First-principles data

PBEsol gives the band of the symmetric N-C stretch of CH3 bonded to N (3 modes per cell) at the reacting site after the step Ge-O-H* + Hf(NMe2)4 → Ge-O-Hf(NMe2)3* + HNMe2 (earlier: GeCl4 binds at O-H and loses Cl as HCl, then H2O replaces the grafted group's Cl with OH, releasing HCl (three times)) on α-cristobalite SiO2(101) slab bearing 4.9 single silanols (≡Si-OH) per square nanometer of surface (1.6 nm² cell) (remark: such values missed their lab check in r2SCAN+rVV10; the product may have lower forms) an intensity-weighted band centre (harmonic) of 960 1/cm.
transition-state theory on RPBE with r2SCAN+rVV10's prefactor predicts that a single Mo atom adsorbed on the Al(111) surface at a biaxial tensile strain of 1.5% (remark: not checked against measurements; functionals disagree on its spin) has a hopping rate per path in the easiest direction at 25 °C of 200000 s⁻¹, a hopping rate per path in the easiest direction at 100 °C of 5.8e+06 s⁻¹, a hopping rate per path in the easiest direction at 250 °C of 2.6e+08 s⁻¹ and a hopping rate per path in the easiest direction at 400 °C of 2.2e+09 s⁻¹.
PW6B95-D3(BJ)//ωB97X-D3(BJ) gives Ga(CH3)3 + NH2 → Ga(CH2)(CH3)2 + NH3 (abstraction, gas phase) an enthalpy of reaction at 298 K of -30.6 kJ mol⁻¹.
r2SCAN molecular dynamics predicts that one impact of a neutral 5 eV F atom on freestanding 1L h-BN (incident along the normal, aimed at a point 0.1 Å from the highest B atom, on a line that passes 0.10 Å from B at the top and 1.38 Å from N at the top, slab at 0 K, depths below the host's highest atom, negative above it) (remark: one trajectory, not a mean) has a projectile nearest-neighbour distance after 1.2 fs of 3.06 angstrom, a projectile nearest-neighbour distance after 9.7 fs of 2.42 angstrom, a projectile nearest-neighbour distance after 18 fs of 1.72 angstrom, a projectile nearest-neighbour distance after 26.5 fs of 1.07 angstrom, a projectile nearest-neighbour distance after 32.4 fs of 1.48 angstrom and a projectile nearest-neighbour distance after 54.7 fs of 2.59 angstrom.
r²SCAN gives silver grain-boundary diffusion along the CSL Σ5 (310)[001] symmetric tilt boundary in face-centred cubic rhodium (remark: this method missed its lab check) an Em(Ag_Rh–V_Rh) along [001] of 1.40 eV and an Em(Ag_Rh–V_Rh) along [1-30] of 1.44 eV.
r2SCAN+rVV10 gives the band of the Hf-Cl stretch of Cl bonded to Hf (the higher in wavenumber of 2 such; one mode per cell) at the reacting site before the step HfCl3* → HfCl2* + Cl* (earlier: HfCl4 dissociates at its bond to Cl) on bare Si(100), with buckled dimers (p(2×2)) (1.2 nm² cell) a mean bond distance of the stretching bonds of 2.298 angstrom and a Cartesian interatomic force constant along the bond of 16.1 eV/Å².
HSE06 ΔSCF on r2SCAN geometries gives the Si–Al complex (Si_Ga–Al_Ga) in hexagonal GaN (charge +1, atom: Al with 4 N at 1.88 to 1.95 Å, part of the defect) (remark: such values missed their lab check, which had only other elements) an Al 2p core-level binding energy shift relative to substitutional Al on the Ga site in charge state 0 of 0.58 eV.
DD-PBE0 on HSE06 geometries predicts that Ga on Zr's site next to Si on Zr's site in monoclinic ZrO2 (P21/c) (charge 0, spin 1/2, about C1 symmetry, nucleus: O with 1 O at 2.13 Å and 3 Zr at 2.16 to 2.22 Å, with the most spin) (remark: a lower, rearranged state exists) has a ¹⁷O isotropic hyperfine coupling constant of -78.5 MHz, an anisotropic part b of the ¹⁷O hyperfine interaction (A∥ = a_iso + 2b) of -90.1 MHz, a ¹⁷O quadrupolar coupling constant CQ of -8.00 MHz and a spin-up minus spin-down electron count in the atom's Voronoi cell of 0.560 electrons.